DFT results

1. Ti4ZnSiC2 [P-6m2, no. 187]: r²SCAN formation energy from the elements -0.78 eV per atom
2. Sn3S2Se4 [Cm, no. 8]: TASK directionally averaged hole effective mass (harmonic mean) 0.512 m₀